As3B5PSb(11-20) [R3m], 3.4 Å film; DFT (r2SCAN); EA 4.11 eV
Ag2HfP2 [C2/m]; DFT-PBEsol (remark: doubtful: the average over energy may be far from the value at the Fermi level itself, and can even change the other way); electronic density of states near the Fermi level (within about 0.4 eV) 0.161 states/eV per atom